According to r2SCAN, rhodium tin silicide (Rh4SnSi3) (Pm) has a states at Fermi level with spin-orbit coupling of 0.45 per eV per atom.
According to r2SCAN, the Mg-Pt-In compound Mg5PtIn (P4/mmm) has a states at Fermi level with spin-orbit coupling of 0.33 per eV per atom.
At the r2SCAN+rVV10 level, Hf4PTe5 (C2/m) shows a states at Fermi level with spin-orbit coupling of 0.27 per eV per atom.
At the r2SCAN level, radium cobalt nitride (RaCo2N2) (I4/mcm) shows a states at Fermi level with spin-orbit coupling of 0.21 per eV per atom.
At the r2SCAN level, the Y-Pt-Al compound YPt4Al (Cmmm) shows a states at Fermi level with spin-orbit coupling of 0.31 per eV per atom and a cohesive energy with spin-orbit coupling of 5.75 eV/atom.
According to r2SCAN, the Sr-Ga-Sn compound SrGaSn (P-6m2) has a states at Fermi level with spin-orbit coupling of 0.37 per eV per atom.
According to r2SCAN+rVV10, cesium barium tin sulfide (CsBa2SnS4) (Cmcm) has a states at Fermi level with spin-orbit coupling of 0.05 per eV per atom.
At the r2SCAN level, the Hf-Cu-Al compound HfCu7Al5 (Imm2) shows a states at Fermi level with spin-orbit coupling of 0.26 per eV per atom and a cohesive energy with spin-orbit coupling of 4.24 eV/atom.
At the r2SCAN level, thallium copper cadmium fluoride (Tl3Cu2CdF9) (P-3m1) shows a states at Fermi level with spin-orbit coupling of 0.12 per eV per atom.
At the r2SCAN level, Ni12Ge3Sb (P4/mmm) shows a states at Fermi level with spin-orbit coupling of 0.32 per eV per atom.
At the r2SCAN level, strontium platinum silicide (SrPtSi2) (Cmcm) shows a states at Fermi level with spin-orbit coupling of 0.39 per eV per atom.
According to r2SCAN, lanthanum palladium tin antimonide (LaPd2SnSb) (P4/nmm) has a states at Fermi level with spin-orbit coupling of 0.59 per eV per atom.